[rev-vdW-DF2//r2SCAN+rVV10] MoOCl4 adsorbed on Cl-terminated Si(100)-(2×1) with one Cl per dimer atom, undissociated, 0.85 molecules/nm² (remark: not checked against measurements; the gap nearly closes, so it's sensitive to the cell and method): E_ads (negative for stable adsorption) = -0.40 eV
[RPBE-D3//r2SCAN+rVV10] InMe3 adsorbed on α-cristobalite SiO2(101) with 2.4 OSiMe3 and 2.4 OH per nm², undissociated, 0.61 molecules/nm² (remark: not checked against measurements; distant slab atoms move, so it may depend on the cell's size; one of several forms of this termination): E_ads (negative for stable adsorption) = -0.41 eV
[RPBE-D3//r2SCAN+rVV10] F/m-ZrO2(001), hydroxylated, 7.5 bridging OH nm⁻², coverage of 0.93 nm⁻² (remark: not checked against measurements; a bond of the surface opens): E_ads (negative for stable adsorption) = -2.46 eV, adsorption energy E_ads, with ½ E(F2) as the adsorbate reference = -1.48 eV
[rev-vdW-DF2//r2SCAN+rVV10] Hf(MeCp)2Me(OMe) adsorbed on hydroxylated monoclinic HfO2(-111), with 2.3 terminal OH and 2.3 bridging OH per nm², undissociated, 0.76 molecules/nm² (remark: not checked against measurements): E_ads (negative for stable adsorption) = -1.09 eV
[optB88-vdW//rev-vdW-DF2] ZnCl2 on Ru(0001) (remark: the same calculation in rev-vdW-DF2 missed its lab check; some starts fell apart, so it may be short-lived): adsorption energy (negative values indicate binding) = -1.96 eV, reaction energy of formation from solid zinc, gaseous HCl and gaseous H2 = -2.84 eV
[HSE06-D3//r2SCAN+rVV10] ZrCp(NMe2)3 adsorbed on bare α-Al2O3(0001), coverage 0.73 per nm², intact (remark: not checked against measurements; partly dissociated, with a bond stretched by over 18%; at best metastable, as a reacted form is lower in r2SCAN+rVV10): E_ads (negative for stable adsorption) = -4.59 eV
[RPBE//rev-vdW-DF2] Si2H6(ads) on Rh(111) with an initial acetylacetonate coverage of 1.3 per nm², 1.57 nm² cell, acac: acetylacetonate (remark: the same calculation in rev-vdW-DF2 missed its lab check on clean surfaces; an adsorbed state may be short-lived; only a state on top of the layer, and a chemisorbed one may have been missed; it may split as it lands): adsorption energy (negative values indicate binding) = 0.17 eV
[r2SCAN+rVV10] Ir(111) with adsorbed WF6 and no other surface species or termination layer, undissociated, 0.98 molecules/nm² (remark: this method missed its lab check): E_ads (negative for stable adsorption) = -0.45 eV
[RPA@PBEsol//r2SCAN+rVV10] pyridine adsorbed on bare anatase TiO2(101), undissociated, 0.86 molecules/nm²: E_ads (negative for stable adsorption) = -1.24 eV
[RPBE//rev-vdW-DF2] SiH4_ad on the Si termination of tetragonal MoSi2(112) already bearing F adatoms at an areal density of 14.5 nm⁻², 1.24 nm² surface supercell (remark: the same calculation in rev-vdW-DF2 missed its lab check on clean surfaces; the surface itself rearranges; the layer has a lower arrangement that the search missed; may include a further rebuilding of the surface): adsorption energy (negative values indicate binding) = 0.29 eV, adsorption energy difference from the bare surface (positive if weaker) = 0.19 eV
[rev-vdW-DF2] Mo(N(CH3)2)4 adsorbed on Mo(110) precovered with 11.4 H per nm², 1.75 nm² cell (remark: this method missed its lab check on clean surfaces): adsorption energy (negative values indicate binding) = -2.92 eV
[rev-vdW-DF2] C2H2/Mo3Si(110) (Si-terminated) (remark: this method missed its lab check): adsorption energy (negative values indicate binding) = -2.30 eV, ΔE_form (ref. CH4(g) and H2(g)) = 2.21 eV